DFT results

Compound	Space group	System	Theory	Result	measured
tetragonal Cs4Rb4TeSe3	I4mm, tetragonal	-	SevenNet-0 (machine-learned potential)	compression modulus 12 GPa	-
monoclinic PdPt2NiS8	C2/m, monoclinic	-	PBEsol+DMFT	highest long-lived on-site d-electron moment in the paramagnetic (PM) phase 0.053 Bohr magnetons; maximum equal-time d-shell moment 1.105 Bohr magnetons	-
orthorhombic ZrTi2Pt4Si4	Imm2, orthorhombic	-	HSE06 hybrid DFT	calculated electronic band gap 0.00 eV	-
orthorhombic FrNa2Bi(010)	Pmmn, orthorhombic	7.6-Å-thick slab	HSE06 hybrid DFT	calculated electronic band gap 0.54 eV	-
orthorhombic Sr2Au(001)	Pnnm, orthorhombic	11.2-Å-thick slab	BLYP	electronic DOS in a window of about ±0.2 eV centered on the Fermi energy 0.610 states/eV per atom	-
Na2TlBiI6	R3	neutral I vacancy (site 1 of 2), 30-atom cell, from the pure elements	r2SCAN meta-GGA	ΔEf 2.24 eV	-
monoclinic Rb2SrSn2Se4	C2/m, monoclinic	-	r2SCAN+rVV10	calculated widest band gap in the vicinity of the Fermi level 0.950 eV; calculated energy separation between the highest filled and lowest empty states 0.950 eV	-
orthorhombic HgSe(100)	Pmn21, orthorhombic	9.8-Å-thick slab	HSE06 hybrid DFT	ionization energy 5.61 eV	HgSe (F-43m): ionisation energy 5.8 eV (photoelectric threshold)